Calculations on O diffusion along the coincidence interface of Ru(0001) with TiN(001) (surface cell ratio 16:11, misorientation 4.3°, ε1 = 3.1% and ε2 = -0.2% in TiN) with RPBE (remark: the same calculation in r2SCAN missed its lab check; an idealized interface) yield an energy of substitutional O relative to the lowest-energy O configuration there of 0.00 eV and an interstitial O energy relative to the most stable O site there of 0.26 eV. With RPBE, we obtain for O diffusion along the coincidence interface of Rh(111) with N-terminated wurtzite AlN(000-1) (matched at 4:3 surface cells, rotated by 30°, AlN strained by -0.1% and -0.1%) (remark: the same calculation in r2SCAN missed its lab check; an idealized interface) an energy of substitutional O relative to the lowest-energy O configuration there of 0.00 eV.